Computed values

| Compound | System | Theory | Remark | Result |
|---|---|---|---|---|
| the aqueous cleavage of the Zr-O bond of Zr(OH)3-OZr(OH)3 (a cluster model of ZrO2) by H3PO4 | no further explicit waters, etchant at 1 mol/L, a path on which the metal first binds the new group | LC-ωPBE-D3(BJ)/SMD//B3LYP-D4 | this method missed its lab check; includes the metal's uptake of water; the metal may hold too few waters; forms with a further bridge, which can be much lower, were left out | ΔGRC relative to isolated reactants (T = 25 °C) -25.4 kJ/mol; G(first intermediate) − G(separated reactants) at 25 °C (intermediate with the bond intact and a new non-water group on the metal) -34.0 kJ/mol; G(INT2) − G(separated reactants) at 25 °C (bond intact, new non-aqua ligand on the metal) -76.5 kJ/mol; Gibbs energy ΔG of transition state 3 (hydrogen transfer step) with respect to infinitely separated reactants at 25 °C -52.8 kJ/mol; third-intermediate free energy relative to infinitely separated reactants (non-water ligand added to the metal, bond still intact, T = 25 °C) -53.1 kJ/mol; Gibbs free energy of TS4 (Zr–O bond formation) relative to the separated reactants at 25 °C -49.1 kJ/mol |
| H3PO4-mediated Si–O bond scission in the SiO2 model cluster Si(OSiH3)F2-OSiH3 in water | cluster-continuum, 1 added explicit waters, etchant at 1 M, addition–elimination via an adduct | ωB97M-V/SMD//B3LYP-D4 | this method missed its lab check | ΔGRC relative to isolated reactants (T = 25 °C) 25.6 kJ/mol; Gibbs free energy of the first transition state (Si-O bond formation) relative to the separated reactants at 25 °C 36.2 kJ/mol; G_rel of the intermediate (adduct, 25 °C, separated reactants as reference) 33.5 kJ/mol; Gibbs free energy of TS2 (Si–O bond cleavage with H transfer) relative to the separated reactants at 25 °C 55.6 kJ/mol; G_rel of the product complex (25 °C, reference: infinitely separated reactants) 37.3 kJ/mol |
| aqueous cleavage of the Si-N bond of Si(OPO(OH)2)(OH)2-NHSiH3 (a cluster model of nitride in phosphoric acid) by HO2⁻ (keeping its O-O bond) | associative pathway, 3 additional explicit waters, etchant concentration 1 mol/L | LC-ωPBE-D3(BJ)/SMD//B3LYP-D4 | this method missed its lab check | ΔGRC relative to isolated reactants (T = 25 °C) -89.9 kJ/mol; ΔG_TS1 vs. isolated reactants (Si–O bond making plus 2 H transfers, T = 25 °C) -38.2 kJ/mol; G_rel of the intermediate (adduct, 25 °C, separated reactants as reference) -78.0 kJ/mol; free energy of the second transition state (Si–N bond breaking) relative to the isolated reactants at 25 °C -57.5 kJ/mol; G_rel of the product complex (25 °C, reference: infinitely separated reactants) -97.3 kJ/mol |
| water-induced splitting of the Si–N linkage of SiF3-N(SiH3)2 (a molecular model of silicon nitride) in aqueous media | without additional explicit water molecules, etchant 1 mol L⁻¹, associative route | PBE0-D3(BJ)/SMD//B3LYP-D4 | this method missed its lab check | ΔGRC relative to isolated reactants (T = 25 °C) 21.4 kJ/mol; Gibbs free energy of the first transition state (Si-O bond formation) relative to the separated reactants at 25 °C 29.2 kJ/mol; G_rel of the 1st intermediate (adduct, T = 25 °C, referenced to separated reactants) 27.9 kJ/mol; ΔG of TS2 vs. separated reactants (H transfer, 25 °C) 109.0 kJ/mol; second-intermediate free energy referenced to the free reactants (adduct, 25 °C) 5.0 kJ/mol; ΔG‡ for Si-N bond cleavage via TS3 measured from the separated reactants at 25 °C 11.9 kJ/mol |
| the aqueous cleavage of the Hf-O bond of Hf(OH)F2-OHf(OH)3 (a cluster model of HfO2) by HF with H3O⁺ | 3 further explicit waters, etchant at 1 mol/L, its parts already together, a path on which the metal first binds the new group | LC-ωPBE-D3(BJ)/SMD//B3LYP-D4 | this method missed its lab check; includes the metal's uptake of water; the metal may hold too few waters; forms with a further bridge, which can be much lower, were left out | ΔGRC relative to isolated reactants (T = 25 °C) -170.4 kJ/mol; G(first intermediate) − G(separated reactants) at 25 °C (intermediate with the bond intact and a new non-water group on the metal) -196.1 kJ/mol; Gibbs free energy of TS2 (2 H transfers) relative to the separated reactants at 25 °C -158.0 kJ/mol; G(INT2) − G(separated reactants) at 25 °C (bond intact, new non-aqua ligand on the metal) -209.7 kJ/mol; ΔG‡ for Hf-O bond cleavage via TS3 measured from the separated reactants at 25 °C -148.2 kJ/mol; G_rel of the product complex (25 °C, reference: infinitely separated reactants) -193.7 kJ/mol |
| neutral Si–O bond hydrolysis in Si(OH)3–OSi(OH)3 (SiO2 cluster model) in water | model with 6 extra explicit waters, reacting associatively in pure water | PBE0-D3(BJ)/SMD//B3LYP-D4 | this method missed its lab check | ΔGRC relative to isolated reactants (T = 25 °C) -20.7 kJ/mol; G_rel of the 1st intermediate (adduct, T = 25 °C, referenced to separated reactants) 37.8 kJ/mol; second-intermediate free energy referenced to the free reactants (adduct, 25 °C) 59.6 kJ/mol; Gibbs free energy of the third intermediate (adduct) relative to the separated reactants at 25 °C 58.0 kJ/mol; G_rel of the product complex (25 °C, reference: infinitely separated reactants) 2.0 kJ/mol |
| the aqueous cleavage of the Si-Si bond of Si(OH)3-Si(SiH3)3 (a cluster model of silicon) by OH⁻ | 3 further explicit waters, etchant at 1 mol/L, associative path | ωB97M-V/C-PCM//B3LYP-D4 | this method missed its lab check | ΔGRC relative to isolated reactants (T = 25 °C) -18.0 kJ/mol; free energy of TS1 (Si–O formation with H transfer) relative to the isolated reactants at 25 °C 32.2 kJ/mol; G_rel of the 1st intermediate (adduct, T = 25 °C, referenced to separated reactants) 6.7 kJ/mol; G_rel of intermediate 2 after bond scission and attachment of a new group to the center (25 °C, reference: separated reactants) -65.6 kJ/mol; Gibbs energy ΔG of transition state 3 (hydrogen transfer step) with respect to infinitely separated reactants at 25 °C -37.7 kJ/mol; G_rel of the product complex (25 °C, reference: infinitely separated reactants) -99.0 kJ/mol |
| the aqueous cleavage of the Al-O bond of Al(OH)2(H2O)-OSi(OH)3 (a cluster model of a silicate of Al) by oxalic acid | 3 further explicit waters, etchant at 1 mol/L, a path on which the metal first binds the new group | LC-ωPBE-D3(BJ)/SMD//B3LYP-D4 | this method missed its lab check; includes the metal's uptake of water; the metal may hold too few waters; forms with a further bridge, which can be much lower, were left out | ΔGRC relative to isolated reactants (T = 25 °C) -34.8 kJ/mol; Gibbs free energy of the first transition state (Al-O bond formation) relative to the separated reactants at 25 °C 4.5 kJ/mol |
| H3O⁺-assisted aqueous hydrolysis of the Ti-O bond in the Ti silicate cluster Ti(OSiH3)2(OH)-OSiH3 | 1 M etchant, +3 explicit H2O, hydrolytic cleavage | ωB97M-V/SMD//B3LYP-D4 | this method missed its lab check; includes the metal's uptake of water; the metal may hold too few waters; forms with a further bridge, which can be much lower, were left out | ΔGRC relative to isolated reactants (T = 25 °C) -6.5 kJ/mol; activation free energy ΔG‡ for breaking the Ti-O bond at 25 °C (referenced to infinitely separated reactants) 50.7 kJ/mol; G_rel of the product complex (25 °C, reference: infinitely separated reactants) 24.6 kJ/mol |
| the aqueous cleavage of the Ta-O bond of TaO(OH)2-OTaO(OH)2 (a cluster model of Ta2O5) by HF2⁻ | 1 further explicit water, etchant at 1 mol/L, a path on which the metal first binds the new group | LC-ωPBE-D3(BJ)/SMD//B3LYP-D4 | this method missed its lab check; includes the metal's uptake of water; the metal may hold too few waters; with so few waters the separated reactants lie too high, so the etchant seems too reactive; forms with a further bridge, which can be much lower, were left out | ΔGRC relative to isolated reactants (T = 25 °C) -11.2 kJ/mol; Gibbs free energy of the first transition state (Ta-F bond formation) relative to the separated reactants at 25 °C -7.0 kJ/mol; G(first intermediate) − G(separated reactants) at 25 °C (intermediate with the bond intact and a new non-water group on the metal) -75.7 kJ/mol; ΔG(TS2, Ta–F formation + H transfer) vs. separated reactants at 25 °C -52.3 kJ/mol; G(INT2) − G(separated reactants) at 25 °C (bond intact, new non-aqua ligand on the metal) -124.1 kJ/mol; ΔG‡ for Ta-O bond cleavage via TS3 measured from the separated reactants at 25 °C -61.1 kJ/mol |
| cleavage of the Si–N bond in the silicon nitride model cluster Si(NHSiH3)(NH2)2-NHSiH3 by aqueous HF2⁻ in the presence of NH4⁺ | associative route in 1 M pre-associated etchant with 3 extra explicit solvent waters | PBE0-D3(BJ)/SMD//B3LYP-D4 | this method missed its lab check | ΔGRC relative to isolated reactants (T = 25 °C) 4.2 kJ/mol; Gibbs free energy of the first transition state (Si-F bond formation) relative to the separated reactants at 25 °C 23.4 kJ/mol; G_rel of the 1st intermediate (adduct, T = 25 °C, referenced to separated reactants) -40.0 kJ/mol; ΔG of TS2 vs. separated reactants (H transfer, 25 °C) -29.0 kJ/mol; second-intermediate free energy referenced to the free reactants (adduct, 25 °C) -30.0 kJ/mol; Gibbs free energy of TS3 (Si-F bond formation) relative to the separated reactants at 25 °C 7.8 kJ/mol |
| AlCl2(H2O)-NHAl(OH)2(H2O) + H2O2(aq) Al-N bond-cleavage step without O-O scission, on a cluster model of AlN | 3 additional explicit water molecules, 1 M etchant, pathway in which the metal first binds the incoming group | r2SCAN-D4/SMD//B3LYP-D4 | this method missed its lab check; includes the metal's uptake of water; the metal may hold too few waters; forms with a further bridge, which can be much lower, were left out | ΔGRC relative to isolated reactants (T = 25 °C) -26.6 kJ/mol; free energy of TS1 (Al–O formation with H transfer) relative to the isolated reactants at 25 °C 5.2 kJ/mol; relative free energy of the pre-cleavage intermediate carrying a new non-aqua ligand on the metal (25 °C, sum of isolated reactants set to zero) -7.3 kJ/mol; free energy of the second transition state (Al–N bond breaking) relative to the isolated reactants at 25 °C 49.8 kJ/mol; G_rel of the product complex (25 °C, reference: infinitely separated reactants) -63.1 kJ/mol |
| Si–Si bond cleavage in Si(SiH3)2F-SiH3 (a cluster model of silicon) via acid hydrolysis with aqueous H3O⁺ | associative pathway, 3 additional explicit waters, etchant concentration 1 mol/L | DLPNO-CCSD(T)/CBS//B3LYP-D4 plus ωB97M-V/SMD solvation | this method missed its lab check; probably too high, as the hydronium must stay beside the bond | ΔGRC relative to isolated reactants (T = 25 °C) 37.9 kJ/mol; second transition-state free energy at 25 °C for silicon–silicon bond cleavage with 2 hydrogen transfers, referenced to infinitely separated reactants 184.7 kJ/mol; G_rel of the product complex (25 °C, reference: infinitely separated reactants) -36.8 kJ/mol |
| splitting of Ge(OH)3-SiH3 (model cluster for SiGe) at its Ge–Si bond by the OH⁻ anion together with the N(CH3)4⁺ cation in aqueous medium | associative route in 1 M pre-associated etchant with 3 extra explicit solvent waters | ωB97M-V/SMD//B3LYP-D4 | this method missed its lab check | ΔGRC relative to isolated reactants (T = 25 °C) -8.1 kJ/mol; Gibbs free energy of the first transition state (Ge-O bond formation) relative to the separated reactants at 25 °C 21.4 kJ/mol; G_rel of the 1st intermediate (adduct, T = 25 °C, referenced to separated reactants) -0.6 kJ/mol; free energy of the second transition state (Ge–Si bond breaking) relative to the isolated reactants at 25 °C 72.6 kJ/mol; G_rel of intermediate 2 after bond scission and attachment of a new group to the center (25 °C, reference: separated reactants) 67.1 kJ/mol; Gibbs energy ΔG of transition state 3 (hydrogen transfer step) with respect to infinitely separated reactants at 25 °C 72.8 kJ/mol |
| aqueous cleavage of the Si-Si bond of SiH(OSiH3)(SiH3)-SiH3 (a cluster model of silicon's native oxide) by water (helped by H3PO4) | associative pathway, 3 additional explicit waters, etchant concentration 1 mol/L | PBE0-D3(BJ)/SMD//B3LYP-D4 | this method missed its lab check | ΔGRC relative to isolated reactants (T = 25 °C) 21.7 kJ/mol; free energy of TS1 (Si–O formation with H transfer) relative to the isolated reactants at 25 °C 108.2 kJ/mol; G_rel of the 1st intermediate (adduct, T = 25 °C, referenced to separated reactants) 93.6 kJ/mol; G_rel of the second TS (Si–Si bond rupture, 25 °C, zero at the isolated reactants) 122.2 kJ/mol; G_rel of intermediate 2 after bond scission and attachment of a new group to the center (25 °C, reference: separated reactants) 86.4 kJ/mol; G_rel of the product complex (25 °C, reference: infinitely separated reactants) -58.3 kJ/mol |
| aqueous cleavage of the Si-N bond of Si(OPO(OH)2)(OH)2-NHSiH3 (a cluster model of nitride in phosphoric acid) by H3PO4 with H3O⁺ | associative route in 1 M pre-associated etchant with 3 extra explicit solvent waters | ωB97M-V/C-PCM//B3LYP-D4 | this method missed its lab check | ΔGRC relative to isolated reactants (T = 25 °C) 2.4 kJ/mol; free energy of TS1 (Si–O formation with H transfer) relative to the isolated reactants at 25 °C 16.7 kJ/mol; G_rel of the intermediate (adduct, 25 °C, separated reactants as reference) -6.9 kJ/mol; free energy of the second transition state (Si–N bond breaking) relative to the isolated reactants at 25 °C 31.4 kJ/mol; G_rel of the product complex (25 °C, reference: infinitely separated reactants) -66.4 kJ/mol |
| reaction of the HF2⁻ anion with In(NH2)2(NH3)–NHIn(NH2)2(NH3) (model compound for InN) that cleaves the In–N linkage in water | 3 additional explicit water molecules, 1 M etchant, pathway in which the metal first binds the incoming group | r2SCAN-D4/SMD//B3LYP-D4 | this method missed its lab check; includes the metal's uptake of water; the metal may hold too few waters; forms with a further bridge, which can be much lower, were left out | ΔGRC relative to isolated reactants (T = 25 °C) -194.7 kJ/mol; Gibbs free energy of the first transition state (In-F bond formation) relative to the separated reactants at 25 °C -180.8 kJ/mol; relative free energy of the pre-cleavage intermediate carrying a new non-aqua ligand on the metal (25 °C, sum of isolated reactants set to zero) -203.5 kJ/mol; free energy of the second transition state (In–N bond breaking) relative to the isolated reactants at 25 °C -151.3 kJ/mol; G_rel of the product complex (25 °C, reference: infinitely separated reactants) -184.5 kJ/mol |
| reaction Si(SiH3)(OH)2-SiH3 + OH⁻ (Si-Si cleavage, aqueous, Si cluster model) | associative pathway, 2 additional explicit waters, etchant concentration 1 mol/L | LC-ωPBE-D3(BJ)/SMD//B3LYP-D4 | this method missed its lab check | ΔGRC relative to isolated reactants (T = 25 °C) -19.4 kJ/mol; Gibbs free energy of the first transition state (Si-O bond formation) relative to the separated reactants at 25 °C 26.4 kJ/mol; G_rel of the 1st intermediate (adduct, T = 25 °C, referenced to separated reactants) 9.0 kJ/mol; G_rel of the second TS (Si–Si bond rupture, 25 °C, zero at the isolated reactants) 21.6 kJ/mol; G_rel of intermediate 2 after bond scission and attachment of a new group to the center (25 °C, reference: separated reactants) -7.1 kJ/mol; Gibbs energy ΔG of transition state 3 (hydrogen transfer step) with respect to infinitely separated reactants at 25 °C -11.3 kJ/mol |
| H2F3⁻-induced splitting of the Si–N bond of the water-solvated silicon nitride cluster Si(NH2)F2-N(SiH3)2 | associative pathway, 3 additional explicit waters, etchant concentration 1 mol/L | r2SCAN-D4/SMD//B3LYP-D4 | this method missed its lab check | ΔGRC relative to isolated reactants (T = 25 °C) 24.3 kJ/mol; free energy of TS1 (Si–F formation with H transfer) relative to the isolated reactants at 25 °C 25.4 kJ/mol; G_rel of the 1st intermediate (adduct, T = 25 °C, referenced to separated reactants) -17.8 kJ/mol; second-intermediate free energy referenced to the free reactants (adduct, 25 °C) -39.2 kJ/mol; ΔG(TS3) vs. separated reactants (Si–F formation, H transfer, 25 °C) -25.0 kJ/mol; Gibbs free energy of the third intermediate (adduct) relative to the separated reactants at 25 °C -78.6 kJ/mol |
| neutral Si–O bond hydrolysis in Si(OH)2F–OSiH3 (SiO2 cluster model) in water | in water alone, 1 additional explicit solvent water, associative mechanism | DLPNO-CCSD(T)/CBS//B3LYP-D4 plus ωB97M-V/SMD solvation | this method missed its lab check | ΔGRC relative to isolated reactants (T = 25 °C) 10.0 kJ/mol; Gibbs free energy of the first transition state (Si-O bond formation) relative to the separated reactants at 25 °C 44.9 kJ/mol; G_rel of the 1st intermediate (adduct, T = 25 °C, referenced to separated reactants) 43.9 kJ/mol; Gibbs free energy of TS2 (2 H transfers) relative to the separated reactants at 25 °C 91.4 kJ/mol; G_rel of the product complex (25 °C, reference: infinitely separated reactants) 28.6 kJ/mol |
| Si–Si bond of the Si cluster SiHF2–SiH3 oxidized by aqueous CH3C(O)OOH in the presence of HF | stepwise oxidation by 1 molar preassociated etchant with 3 added explicit waters | r2SCAN-D4/SMD//B3LYP-D4 | this method missed its lab check | ΔGRC relative to isolated reactants (T = 25 °C) 18.0 kJ/mol; ΔG_TS1 vs. isolated reactants (Si–O bond making plus 3 H transfers, T = 25 °C) 23.0 kJ/mol; G_rel of the intermediate (adduct, 25 °C, separated reactants as reference) 23.8 kJ/mol; TS2 free energy relative to the sum of the isolated reactants (Si-O forms as Si-Si and O-O break with H transfer, T = 25 °C) 14.0 kJ/mol; G_rel of the product complex (25 °C, reference: infinitely separated reactants) -535.9 kJ/mol |
| wet-chemical oxidation of the Ge-Ge bond in the germanium model cluster GeH(GeH3)2-GeH3 by aqueous H2O2 containing F⁻ | microsolvated by 3 additional waters, 1 M etchant with its components preassociated, oxidation in a single step | ωB97M-V/SMD//B3LYP-D4 | this method missed its lab check | ΔGRC relative to isolated reactants (T = 25 °C) 18.5 kJ/mol; TS free energy vs. isolated reactants (2 new Ge-O bonds, Ge-Ge and O-O cleaved, H transfer) at 25 °C 164.1 kJ/mol; G_rel of the product complex (25 °C, reference: infinitely separated reactants) -313.1 kJ/mol |
| F⁻-induced In–N bond scission in the InN model cluster In(NH2)2(NH3)-NHIn(NH2)2(NH3) in water | 3 additional explicit water molecules, 1 M etchant, pathway in which the metal first binds the incoming group | LC-ωPBE-D3(BJ)/SMD//B3LYP-D4 | this method missed its lab check; includes the metal's uptake of water; the metal may hold too few waters; forms with a further bridge, which can be much lower, were left out | ΔGRC relative to isolated reactants (T = 25 °C) -102.7 kJ/mol; Gibbs free energy of the first transition state (In-F bond formation) relative to the separated reactants at 25 °C -62.7 kJ/mol; relative free energy of the pre-cleavage intermediate carrying a new non-aqua ligand on the metal (25 °C, sum of isolated reactants set to zero) -81.8 kJ/mol; free energy of the second transition state (In–N bond breaking) relative to the isolated reactants at 25 °C -51.8 kJ/mol; G_rel of the product complex (25 °C, reference: infinitely separated reactants) -71.0 kJ/mol |
| H2O2 oxidation of the Si–H bond of the Si model cluster SiH(SiH3)(OH)–H in water | extra explicit H2O: 3, etchant: 1 mol/L, reaction type: multistep oxidation | PBE0-D3(BJ)/SMD//B3LYP-D4 | this method missed its lab check | ΔGRC relative to isolated reactants (T = 25 °C) 20.9 kJ/mol; G_rel of the intermediate (adduct, 25 °C, separated reactants as reference) 68.9 kJ/mol; ΔG(TS2) vs. separated reactants (O–H formation, Si–H and O–O scission, H transfer, 25 °C) 102.1 kJ/mol; G_rel of the product complex (25 °C, reference: infinitely separated reactants) -424.6 kJ/mol |